Computed values

(10-11)-oriented V2S3 surface in R-3c, 9.3-Å-thick slab by LDA -> calculated band gap 0.00 eV
Cs2PaF7 in C2/c by HISS -> calculated band gap 7.37 eV
TiRuPtAl in P4mm by HSE06 -> calculated band gap 0.00 eV
Ag2Ga2SSe3 in C2 by HSEsol -> calculated band gap 1.53 eV
(0001)-oriented FeRh4Si2 surface in R-3m, 19.9-Å-thick slab by HSE06 -> calculated band gap 0.00 eV
BiSF in P3m1, 2D sheet, 3-layer slab by HSE06+D3 -> calculated band gap 1.11 eV
(010)-oriented ScNbCo2Sb2 surface in Pmn21, 8.4-Å-thick slab by HSE06 -> calculated band gap 0.54 eV
(10-10)-oriented PdNiSn2 surface in P-3m1, 13.9-Å-thick slab by BEEF-vdW -> calculated band gap 0.00 eV